- SiGe (6.25% Ge)/SiGe (34.375% Ge) heterostructure, strained to Si₀.₉₆₈₇₅Sn₀.₀₃₁₂₅ (001): HSE06 + SOC conduction band offset (second layer relative to the first layer) 0.166 eV, valence band offset (first layer relative to the second layer) -0.251 eV, calculated band gap Eg of the first layer 1.04 eV, calculated band gap Eg of the second layer 0.951 eV
- Be(0001)/BaF₂(111) (fluorite type): r2SCAN+rVV10 with HSE06 band edges n-type Schottky barrier 3.09 eV
- SnZn₂Zr (P4/mmm), pair: Sn Zn: a learned potential minimum MLIP antisite pair formation energy (cells relaxed with the MLIP, not with DFT) 0.25 eV, energy above the parent crystal of the most favorable other chemical ordering, from a machine-learning interatomic potential in cells optimized by it and not by DFT (smallest cells, or any if clearly below the parent) -10 meV atom⁻¹
- rutile IrO₂(110) on top of α-Po(100): r2SCAN+rVV10 work of separation 1.76 J/m^2, shortest nearest-neighbour distance across the interface 2.26 Å, contact potential difference Φ(film) − Φ(substrate) 1.61 eV
- hexagonal Ti(10-11) on top of β-Lu₂Si₂O₇(010), fit 4: r2SCAN+rVV10 shortest nearest-neighbour distance across the interface 2.01 Å, interface dipole 2.40 eV
- film of orthorhombic MgGeN₂(100) on tetragonal Ga₂Te₅(100): r2SCAN+rVV10 with HSE06 band edges valence band offset (film relative to the substrate) -0.747 eV, conduction band offset (film relative to the substrate) 1.92 eV
- amorphous SiO2/HfO2 with an oxide layer of 50% Ba and 50% U: r²SCAN (remark: a learned potential made the glass) additional thickness 3.56 Å, excess energy per cation over the crystalline oxide -0.879 eV
- film of cubic CdTe(110) on cubic ScPdSb(110), fit 2: r2SCAN+rVV10 with HSE06 band edges valence band offset (film relative to the substrate) -1.31 eV, conduction band offset (film relative to the substrate) -0.419 eV
- monoclinic TaSe₃(10-1) on top of orthorhombic PtSi(100): r2SCAN+rVV10 work of separation 0.730 J/m^2, shortest nearest-neighbour distance across the interface 2.36 Å, contact potential difference Φ(film) − Φ(substrate) 0.0922 eV
- Fm-3m Au(100) on I4/mmm CaO2(001): r2SCAN+rVV10 with HSE06 band edges (remark: this method failed a lab check: a barrier's change between two metals on one substrate) n-type Schottky barrier 2.92 eV, p-type Schottky barrier 2.19 eV
- tetragonal Ni₃P(110) on top of trigonal Ag₂BaS₂(0001): r2SCAN+rVV10 shortest nearest-neighbour distance across the interface 2.37 Å, interface dipole 0.544 eV
- β-Al0.25Ga1.75O3/β-Al0.75In0.25GaO3 on β-Ga2O3(−201): a dielectric-dependent hybrid + SOC (remark: this method failed a lab check: barrier for holes) valence band offset (first layer relative to the second layer) -0.0928 eV